Simulation summary

[r2SCAN] In7AlP7As (space group Pm), neutral P vacancy (site 6 of 7), 32-atom cell: mean outward NN displacement Δr around the defect = -0.150 angstrom, maximum change in position of a host atom = 0.465 angstrom
[BEEF-vdW] orthorhombic Ba4Ag3Cu (space group Pmm2), neutral C at an interstitial site, 32 atoms per supercell: electronic density of states near the Fermi level (within about 0.4 eV) = 0.733 states/eV per atom
[MACE-MPA-0 (machine-learned potential)] Cu2Ru3O8 (space group C2/m) (remark: doubtful: it relaxed to a cell whose proportions differ from the given one's by over 8%): lowest optical phonon frequency at Γ (imaginary shown as negative) = 68.76 1/cm
[HSE06] betaII-Li2MnSiO4: calculated largest energy gap near the Fermi level = 4.387 eV, calculated HOMO-LUMO gap = 4.387 eV, highest spin moment of any atom = 4.538 μ_B
[PBEsol+D3(BJ)] body-centered cubic Sr: electronic density of states near the Fermi level (within about 0.2 eV) = 1.383 states/eV per atom, ⟨v_F⟩ = 2.591 10⁵ m/s
[r2SCAN+rVV10] monoclinic AlPS4 (space group C2/m), neutral P self-interstitial, 48 atoms per supercell: calculated largest energy gap near the Fermi level = 0.858 eV, calculated HOMO-LUMO gap = 0.858 eV
[r2SCAN+rVV10] monoclinic LiTl2SbCl6 (space group C2/m): calculated largest energy gap near the Fermi level = 3.282 eV, calculated HOMO-LUMO gap = 3.282 eV
[PBEsol] rhombohedral KNbO3, substitutional Zn impurity at the Nb site, site fraction 1/7: net spin magnetic moment per cell = 1 μ_B, highest spin moment of any atom = 0.060 μ_B
[PBEsol] monoclinic TiVO4 (space group P21/m), (0 0 1) surface, 17.9 Å thick layer: E_vac − E_VBM = 4.46 eV
[PET-MAD-S 1.6 (machine-learned potential)] Pd5InGe (space group P4/mmm), Zn substituting for Pd (12-fold site), 1 in 20: substitution energy E_sub = 0.22 eV
[HSE06] monoclinic ZrTiTe3 (space group P21/m), (0 1 0) surface, 5.7 Å thick layer: CBM depth below vacuum = 4.58 eV
[HSE06] cubic Rb2CaCdF6 (space group Fm-3m), substitutional Al impurity at the Cd site, site fraction 1/4 (remark: doubtful: it includes the strain energy of another functional's geometry): substitution energy E_sub = -1.42 eV
[optPBE-vdW] rhombohedral Bi3Se4 (space group R-3m): electronic density of states near the Fermi level (within about 0.4 eV) = 0.386 states/eV per atom
[HSE06] cubic SiC2N4 (space group Pn-3m), substitutional Cl impurity at the N site, site fraction 1/16: calculated largest energy gap near the Fermi level = 5.051 eV, calculated HOMO-LUMO gap = 5.051 eV
[LDA] IrIn (space group C2/m), (100) surface, 6.5 Å film (remark: doubtful: the cells may differ in a second way, such as a distortion that only some of them made, so their differences needn't come from the stated change): work function φ = 4.24 eV
[optB88-vdW] triclinic NbWS4 (space group P1), neutral Nb monovacancy, 36-atom supercell, referenced to the pure elements (remark: doubtful: it includes the strain energy of another functional's geometry): formation energy = 6.46 eV
[PBEsol] orthorhombic MnPd2Pt2Zn3 (space group Pmmm): electronic density of states near the Fermi level (within about 0.4 eV) = 0.278 states/eV per atom, spin polarization near the Fermi level = -11.59 %, G_Hill = 70.92 GPa, modulus of elasticity (Hill average) = 188.3 GPa, Γ-point frequency of the computational cell's topmost phonon branch = 232.6 1/cm, highest spin moment of any atom = 3.914 μ_B
[PBEsol] AlB2-type TaB2 (space group P6/mmm), Au substituting for Ta, 1 in 24: substitution energy E_sub = 5.26 eV
[PET-MAD-S 1.6 (machine-learned potential)] monoclinic MgPd7Sb2As2 (space group C2/m): ΔE_f = -0.40 eV atom⁻¹
[r2SCAN+rVV10] Ni5Ga2Si (space group I4/mmm), neutral Si vacancy, 32-atom cell, from the pure elements: formation energy = 3.40 eV
[r2SCAN] rhombohedral K3Na3Nb8P5O35 (space group R32), substitutional F impurity at the O site (site 6 of 7), site fraction 1/35: electronic density of states near the Fermi level (within about 0.4 eV) = 0.163 states/eV per atom
[HSE06] monoclinic BaH4O2Br2 (space group C2/c), (0 0 1) surface, 11.4 Å thick layer: E_vac − E_VBM = 7.21 eV
[r2SCAN] cubic Au2Al (space group Fm-3m), (1 1 0) surface, 12.7 Å thick layer: work function φ = 4.75 eV
[PBEsol] tetragonal Zn4SnGeO8 (space group I-4m2), substitutional Cd impurity at the Zn site, site fraction 1/8: lattice parameter along the a axis = 6.074 angstrom, cell parameter along the c axis = 8.553 angstrom, mean distance between the dopant and its 6 nearest neighbours = 2.248 angstrom, lattice volume change on a per-atom basis = 2.544 %